crystal; symmetry; system; functional; remark; substitution energy E_sub [eV]
SnPtS2Se2; P3m1; P substituting for S (next to 3 Pt), 1 in 8; LDA; doubtful: it includes the strain energy of another functional's geometry; 0.67
LiHg3; P63/mmc; Ag-for-Li substitution (Ag_Li), under +1.2% of biaxial strain in the (0001) plane, 1 in 6; AM05; doubtful: it includes the strain energy of another functional's geometry; 0.95
Hf3AlN; Cmcm; Cl substituting for N, 1 in 6; rSCAN; doubtful: it includes the strain energy of another functional's geometry; 3.48
TiHfO4; F-43m; Ga substituting for Hf, 1 in 4; PBEsol; doubtful; 6.88
stishovite (SiO2); P42/mnm; N substituting for O, 1 in 16; PBEsol; -; 4.62
NbWSe3Te; P3m1; Ta-for-Nb substitution (Ta_Nb), 1 in 4; PET-OMat-S (machine-learned potential); doubtful: it includes the strain energy of another functional's geometry; 0.20
Zr6FeTe2; P31m; Se-for-Te substitution (Se_Te), 1 in 6; PET-MAD-S 1.6 (machine-learned potential); -; -0.58
tetragonal Mn2As; P4/nmm; Si-for-As substitution (Si_As), 1 in 8; MACE-MPA-0 (machine-learned potential); -; -0.27
GeBi2Te4; -; Cd-for-Bi substitution (Cd_Bi) (site 2 of 2) in a sheet, 1 in 8; PBEsol; -; 0.11
rock salt RbH; -; Ba-for-Rb substitution (Ba_Rb), 1 in 27; MACE-MPA-0 (machine-learned potential); -; -0.65
Sr2ZrTiO6; I4/m; Ca substituting for Sr, 1 in 6; MACE-MPA-0 (machine-learned potential); -; 0.24
CuAu-ordered GaAlN2; -; P-for-N substitution (P_N), 1 in 16; PBE; -; 2.72
rock-salt LiBr; Fm-3m; S substituting for Br, 1 in 16; PBE; doubtful: it includes the strain energy of another functional's geometry; 2.86
tetragonal perovskite SrHfO3; -; Y-for-Sr substitution (Y_Sr), 1 in 6; rSCAN; doubtful: it includes the strain energy of another functional's geometry; 1.95
Y2TaNbO8; C2; Zr-for-Y substitution (Zr_Y) (site 2 of 2), 1 in 4; PBE; -; 2.17
Ga3AlAsP2Sb; Aem2; Be-for-Al substitution (Be_Al), 1 in 4; LDA; doubtful: it includes the strain energy of another functional's geometry; 0.84
LaCoO3; R-3c; Ni-for-Co substitution (Ni_Co), 1 in 8; PBEsol; -; 0.36
Cd2HgS3; Imm2; In-for-Cd substitution (In_Cd), under -0.75% of biaxial strain in the (001) plane, 1 in 10; LDA; doubtful: it includes the strain energy of another functional's geometry; 0.48
SnZrGe2Si2N8; Pm; Sb substituting for Ge (site 1 of 2), 1 in 6; PBE; -; 2.71
TiMoS4; P-6m2; I-for-S substitution (I_S) (next to 3 Mo), 1 in 16; r2SCAN+rVV10; doubtful: it includes the strain energy of another functional's geometry; 1.36
RuPt; R-3m; Ag-for-Ru substitution (Ag_Ru), under +1% of biaxial strain in the (0001) plane ({111} on the underlying cubic axes), 1 in 16; PBEsol; -; 0.33
CuAu-ordered GaAlAs2; -; Sn-for-Ga substitution (Sn_Ga), 1 in 8; PBE; doubtful: it includes the strain energy of another functional's geometry; 1.36
KCu4S3; P4/mmm; C-for-S substitution (C_S) (4-fold site), 1 in 12; PET-OMAD-S (machine-learned potential); -; 4.07
KBa2AsBr2; Amm2; Sr substituting for Ba, 1 in 8; r2SCAN+D3(BJ); doubtful: it includes the strain energy of another functional's geometry; 0.11